LaFe2GeP [I4mm]
functional: r2SCAN meta-GGA
largest atomic moment: 2.43 μB
magnetisation: 0.00 T
size of the spin polarisation at Fermi level: 0.0 %
lead of parallel spins over the best other order: -76 meV per magnetic atom

VMoBr6 [P-6]
functional: r2SCAN+rVV10
largest atomic moment: 1.95 μB
magnetisation: 0.00 T

Mn4Co4N (manganese cobalt nitride) [I4/mmm]
functional: r2SCAN meta-GGA
largest atomic moment: 2.88 μB
magnetisation: 2.08 T
size of the spin polarisation at Fermi level: 22 %
lead of parallel spins over the best other order: 66 meV per magnetic atom

ZnFeSi2O6 [C2/c]
functional: r2SCAN+U
largest atomic moment: 3.43 μB
magnetisation: 0.00 T
lead of parallel spins over the best other order: -1 meV per magnetic atom